Simulation summary

| Formula | Symmetry | Theory | Result |
|---|---|---|---|
| hexagonal GdPdSn | P-62m | HISS | density of states within about 0.2 eV of the Fermi level 0.271 states/eV per atom; spin polarisation near the Fermi level -3.57 %; largest spin moment on one atom 7.138 μB |
| triclinic BiAs7O12 | P1 | rev-vdW-DF2 | electron effective mass 1.11 electron masses |